Calculated properties

Calculations on a neutral hafnium vacancy defect in HfZr4Ag [P4/mmm] (periodic cell with 24 atoms) with DFT-HSE06 yield a density of states within about 0.4 eV of the Fermi level of 0.887 states/eV per atom. With DFT-r2SCAN, we obtain for a tellurium-for-copper substitution in Cu3AsS4 [P-43m] (site fraction 1/12) a density of states within about 0.4 eV of the Fermi level of 0.399 states/eV per atom. With DFT-HSE06, we obtain for Mn substituting for Cr (next to 8 Au and 4 Cr) in Cr3Au5 [Cmmm] (1 in 12) (remark: not the ground state) a density of states within about 0.4 eV of the Fermi level of 0.293 states/eV per atom, a spin polarisation near the Fermi level of 8.22 %, a net spin moment of the cell of 54.22 μB and a largest spin moment on one atom of 4.495 μB. With SG4, we obtain for a magnesium-for-hafnium substitution in HfNi2Si2 [I4/mmm] (site fraction 1/5) a density of states within about 0.4 eV of the Fermi level of 0.541 states/eV per atom. With HLE17, we obtain for a carbon-for-boron substitution in SrCaPt8B2 [P6/mmm] (16.7% C substitution) a density of states within about 0.4 eV of the Fermi level of 0.355 states/eV per atom. Calculations on a rhodium-for-niobium substitution in Nb3Se4 [P63/m] (site fraction 1/12) with GFN1-xTB (tight binding) yield a density of states within about 0.4 eV of the Fermi level of 0.871 states/eV per atom. With DFT-r2SCAN, we obtain for Si substituting for Ge (next to 2 Ge, 5 Hf and 4 Mo) in Hf5Mo5Ge6 [P321] (1 in 12) a density of states within about 0.4 eV of the Fermi level of 0.609 states/eV per atom. Calculations on a neutral Mo vacancy (site 2 of 3) in Mo3VS6Se2 [P3m1] (36-atom cell) with r²SCAN+D3(BJ) yield a density of states within about 0.4 eV of the Fermi level of 0.322 states/eV per atom, a spin polarisation near the Fermi level of -10.45 %, a net spin moment of the cell of 2.962 μB and a largest spin moment on one atom of 1.080 μB. Calculations on Cs2UI6 [Fm-3m] with DFT-r2SCAN (remark: doubtful) yield a density of states within about 0.4 eV of the Fermi level of 0.445 states/eV per atom and a spin polarisation near the Fermi level of 100 %. Calculations on an arsenic-for-silicon substitution in MoIrSi [Pnma] (site fraction 1/8) with OFR2 yield a density of states within about 0.4 eV of the Fermi level of 0.691 states/eV per atom. With DFT (LDA), we obtain for Mg3AgIn12 [P4/mmm] a density of states within about 0.4 eV of the Fermi level of 0.420 states/eV per atom. With SCAN+rVV10, we obtain for Mn2TiCrTe6 [R3] a density of states within about 0.4 eV of the Fermi level of 0.506 states/eV per atom, a spin polarisation near the Fermi level of 13.35 % and a largest spin moment on one atom of 4.153 μB.